{"compound": "LiCuHgSnS4", "space_group": "I-4", "method": "AM05", "electron effective mass [m₀]": 0.12}
{"compound": "Al4TiSnO10", "space_group": "Amm2", "method": "BEEF-vdW", "electron effective mass [m₀]": 4.70}
{"compound": "SrH2PbO2BrCl", "space_group": "Cm", "method": "r2SCAN", "electron effective mass [m₀]": 0.73}
{"compound": "Ag2InGaSeTe3", "space_group": "P1", "method": "LAK", "electron effective mass [m₀]": 0.09}
{"compound": "LuInN2", "space_group": "I41/amd", "method": "MVS", "electron effective mass [m₀]": 0.18}
{"compound": "LiHfRhSi", "space_group": "F-43m", "method": "r2SCAN", "remark": "doubtful", "electron effective mass [m₀]": 1.03}
{"compound": "AlAsO4", "space_group": "I41/amd", "method": "MS0", "electron effective mass [m₀]": 0.32}
{"compound": "NaCd2ScSe3S", "space_group": "Cm", "method": "PBEsol", "electron effective mass [m₀]": 0.29}